Within PBEsol, a thallium dopant on an indium site (Tl_In) in Sr₃InCrO₆ (space group R3̄c) (1 in 4) (remark: not the ground state) is found to have a substitution energy of 2.2 eV.
A molybdenum dopant on a hafnium site (Mo_Hf) in ScHfP₂ (space group I4₁/amd) (1 in 8) was studied in r2SCAN, where its substitution energy equals 2.9 eV.
Within HSE06, an indium dopant on a tantalum site (In_Ta) in Ta₂Co (space group I4/mcm) (1 in 16) is found to have a substitution energy of 0.9 eV.
A cadmium dopant on an indium site (Cd_In) (8-fold site) in Ca₃Zn₈In₃ (space group C2/m) (1 in 6) was studied in r2SCAN, where its substitution energy equals 0.2 eV.